Calculated properties

At the HSE06 ΔSCF level, an O atom (bonded to 1 Si at 1.58 Å and 1 In at 2.05 Å with an angle of 130°; 2.7 Å from the defect's centre; 1.7 Å into the amorphous SiO2 from the interface) at an O vacancy with added 2 F (charge 0; at the interface) in a stack of amorphous InGaZnO₄ with an amorphous SiO₂ overlayer (model #2) (remark: atoms' shifts narrowly missed their lab check; one small model of the interface; includes this model's interface dipole) shows an O 1s core-electron binding energy shift (ΔCEBE), zeroed at the interior average of the amorphous InGaZnO₄ film without the defect of -0.53 eV.
At the r²SCAN ΔSCF on r²SCAN+rVV10 geometries level, an O atom (in C5H7O2; bonded to C, and to Si of the surface; one of 2 alike) of reacted acetylacetone (enol) (split into C5H7O2 (on C and Si) and H (on C)) on bare 4H-SiC(11-20) (coverage 0.93 per nm²) (remark: not checked against measurements; other products may be lower) shows an O 1s XPS chemical shift from O bound to C in gas-phase acetylacetone (Hacac) of -0.45 eV, an initial-state part of the O 1s shift (relative to O bonded to C in gaseous Hacac) of 0.90 eV and an O 1s final-state (relaxation) shift relative to O bonded to C in gas-phase acacH of -1.35 eV.
According to r²SCAN ΔSCF on HSE06 geometries, an O atom (bonded to 1 Si at 1.61 Å and 1 Hf at 2.00 Å with an angle of 130°; 4.9 Å from the defect's centre; 0.8 Å into the amorphous SiO2 from the interface) at an O vacancy with added 2 H (charge +2; 0.1 Å into the monoclinic HfO2 from the interface) in a stack of monoclinic HfO2(001) on amorphous SiO2 (remark: atoms' shifts narrowly missed their lab check; one small model of the interface) has an O 1s core-level shift (CLS) referenced to the same atom in the defect-free cell of 0.48 eV.
At the HSE06 ΔSCF level, an O atom (bonded to 3 Hf at 2.08 to 2.27 Å; 2.4 Å from the defect's centre; 4.4 Å into the amorphous HfO2 from the interface) at an O vacancy (charge +2; 5.1 Å into the amorphous HfO2 from the interface) in a stack of a-HfO₂ on a-Al₂O₃ (remark: atoms' shifts narrowly missed their lab check; one small model of the interface; includes a wider rearrangement of the stack) shows an O 1s core-level shift (CLS) referenced to the same atom in the defect-free cell of 0.43 eV.
At the r²SCAN ΔSCF level, an O atom (neighbours Ga at 1.86 Å (which has 4 O), In at 2.19 Å (5 O), In at 2.21 Å (6 O), In at 2.45 Å (6 O); 2.72 Å from the defect) at interstitial H (charge -1; as H on metal; nearest metals In at 1.8 Å, In at 2.1 Å, In at 3.1 Å, Ga at 3.3 Å and Ga at 3.3 Å) in amorphous ternary oxide containing indium and gallium in a mole ratio of 1 to 1 (remark: not checked against measurements; a learned potential made the glass; usually not the lowest form at this charge; includes a lasting rearrangement of the glass; without the cell's charged background, about 0.2 eV higher per unit of positive charge) shows an EB(O 1s) − ⟨EB(O 1s, defect-free film)⟩ of -0.04 eV.
At the HSE06 ΔSCF on r²SCAN+rVV10 geometries level, an O atom (bonded to H and C; donating an H bond to O) of intact adsorbed EtCOOH on bare TiO₂ anatase (101) surface (adsorbed at an areal density of 0.86/nm²) (remark: not checked against measurements) shows a core-level O 1s binding-energy shift (relative to O bonded to H and C in gaseous EtCOOH) of -1.01 eV.
According to LAK ΔSCF on r²SCAN geometries, an O atom (neighbours Zn at 1.95 Å (which has 5 O), In at 2.10 Å (6 O), In at 2.22 Å (5 O), In at 2.35 Å (6 O); 2.48 Å from the defect) at interstitial H (charge -1; as H on metal; nearest metals In at 1.9 Å, In at 2.0 Å, Ga at 3.0 Å, Ga at 3.2 Å and In at 3.4 Å) in amorphous InGaZnO_x (In/Ga/Zn molar ratio 2/3/1) (remark: not checked against measurements; a learned potential made the glass; the structure isn't a minimum in HSE06; usually not the lowest form at this charge; without the cell's charged background, about 0.2 eV higher per unit of positive charge) has an EB(O 1s) − ⟨EB(O 1s, defect-free film)⟩ of -0.53 eV.
According to HSE06 ΔSCF on r²SCAN geometries, an O atom (neighbours In at 2.11 Å (which has 6 O), In at 2.11 Å (6 O), In at 2.18 Å (6 O), In at 2.50 Å (5 O); 2.36 Å from the defect) at interstitial H (charge -1; as H on metal; nearest metals In at 1.8 Å, In at 2.3 Å, Ga at 2.4 Å, Ga at 2.6 Å and Ga at 2.9 Å) in amorphous ternary oxide containing indium and gallium in a mole ratio of 3 to 1 (remark: not checked against measurements; a learned potential made the glass; it may ionize in a larger cell; usually not the lowest form at this charge; without the cell's charged background, about 0.2 eV higher per unit of positive charge) has an EB(O 1s) − ⟨EB(O 1s, defect-free film)⟩ of -1.04 eV.
According to r²SCAN ΔSCF, an O atom (neighbours Zn at 2.01 Å (which has 4 O), In at 2.03 Å (4 O), In at 2.17 Å (6 O), In at 2.23 Å (6 O); 3.92 Å from the defect) at an O vacancy (charge +2; the missing O was bonded to 3 In and 1 Zn; nearest metals In at 2.3 Å, Zn at 2.4 Å, In at 2.7 Å, In at 2.8 Å and In at 3.0 Å) in amorphous In-Zn oxide (In:Zn = 2:1) (remark: not checked against measurements; a learned potential made the glass; includes a lasting rearrangement of the glass; without the cell's charged background, about 0.2 eV higher per unit of positive charge) has an EB(O 1s) − ⟨EB(O 1s, defect-free film)⟩ of 0.72 eV.
According to PBEsol ΔSCF on HSE06 geometries, an O atom (bonded to 3 Si at 1.74 to 1.81 Å; 4.7 Å from the defect's centre; 5.6 Å into the amorphous SiO2 from the interface at the C face (000-1) of 4H-SiC) at an O vacancy (charge +2; 2.5 Å into the amorphous SiO2 from the interface at the C face (000-1) of 4H-SiC) in a stack of SiO₂/4H-SiC (polar faces) (remark: atoms' shifts narrowly missed their lab check; one small model of the interface; atoms move off their sites; not converged with the cell's size) has an O 1s core-level shift (CLS) referenced to the same atom in the defect-free cell of 2.84 eV and an initial-state term of ΔEB(O 1s) relative to the same atom in the defect-free model of 3.22 eV.
At the PBEsol ΔSCF on HSE06 geometries level, an O atom (bonded to 1 H at 0.97 Å, 1 Ga at 1.91 Å and 1 Zn at 1.92 Å; bonded to the added H; 1.5 Å into the amorphous InGa3Zn2O8 from the interface) at Al on Ga's site with added H (charge +1; 1.4 Å into the amorphous InGa3Zn2O8 from the interface) in a stack of a-HfO₂ on a-InGa₃Zn₂O₈ (remark: atoms' shifts narrowly missed their lab check; one small model of the interface) shows an O 1s core-level shift (CLS) referenced to the same atom in the defect-free cell of 1.92 eV, an initial-state term of ΔEB(O 1s) relative to the same atom in the defect-free model of 1.31 eV and a ΔEB^final(O 1s), screening term only, vs. the same atom without the defect of 0.61 eV.
At the HSE06 ΔSCF on r²SCAN geometries level, an O atom (neighbours Ga at 1.87 Å (which has 4 O), Ga at 1.89 Å (4 O), Zn at 2.08 Å (4 O), Zn at 2.10 Å (4 O)) in amorphous Ga-Zn oxide (Ga:Zn = 1:2) (defect-free, quenched sample 7) (remark: not checked against measurements; a learned potential made the glass) shows an EB(O 1s) − ⟨EB(O 1s, defect-free film)⟩ of 0.94 eV.
At the r²SCAN ΔSCF on HSE06 geometries level, an O atom (bonded to 3 Hf at 2.00 to 2.21 Å; 3.5 Å from the defect's centre; 4.4 Å into the amorphous Hf0.5Zr0.5O2 from the interface) at interstitial H (charge -1; 3.0 Å into the amorphous Hf0.5Zr0.5O2 from the interface) in a stack of a-Hf₀.₅Zr₀.₅O₂ on a-SiO₂ (remark: atoms' shifts narrowly missed their lab check; one small model of the interface) shows an O 1s core-level shift (CLS) referenced to the same atom in the defect-free cell of -0.12 eV.
At the PBEsol ΔSCF on HSE06 geometries level, an O atom (bonded to 1 Ga at 1.84 Å and 2 In at 2.12 to 2.17 Å; 5.5 Å from the defect's centre; 3.4 Å into the amorphous InGaZnO4 from the other interface) at an O vacancy (charge 0; 6.5 Å into the amorphous InGaZnO4 from the interface) in a stack of a-HfO₂ on a-InGaZnO₄ (remark: atoms' shifts narrowly missed their lab check; one small model of the interface) shows an O 1s core-electron binding energy shift (ΔCEBE), zeroed at the interior average of the amorphous InGaZnO₄ film without the defect of -0.06 eV, an O 1s initial-state shift with respect to the average binding energy in the interior of the amorphous InGaZnO₄ without the defect of -0.02 eV and a final-state contribution to the O 1s core-level shift relative to the mean line inside defect-free amorphous InGaZnO₄ of -0.04 eV.
At the r²SCAN ΔSCF level, an O atom (neighbours Ga at 1.80 Å (which has 5 O), In at 2.13 Å (5 O), In at 2.25 Å (4 O); 3.41 Å from the defect) at an O vacancy with one H 3.9 Å away (charge -1; as H on metal; the missing O was bonded to 2 Ga and 1 Zn; the metals nearest to the vacant site are Ga at 1.3 Å, Ga at 2.1 Å, In at 2.1 Å, Ga at 3.3 Å and Ga at 3.4 Å) in amorphous InGaZnO_x (In/Ga/Zn molar ratio 1/2/1) (remark: not checked against measurements; a learned potential made the glass; metals trap two of the electrons, and in HSE06 such forms are almost never as stable as charge +1; without the cell's charged background, about 0.2 eV higher per unit of positive charge) shows an EB(O 1s) − ⟨EB(O 1s, defect-free film)⟩ of -1.01 eV.
According to r²SCAN ΔSCF on r²SCAN+rVV10 geometries, a surface O atom (bonded to 4 La; 0.9 Å below the adsorbate-free surface's top heavy atom) beside reacted HCl (split into Cl (on La) and H (on O)) on pristine hexagonal La₂O₃(0001) (adsorbed at an areal density of 0.83/nm²) (remark: its lab check passed, but had no case like this; the substrate's O line converged slowly; other products may be lower; a little less sure, as it converged slowly) has an O 1s binding energy shift relative to the substrate peak of -0.13 eV and a final-state contribution to the O 1s core-level shift relative to the substrate peak of 0.14 eV.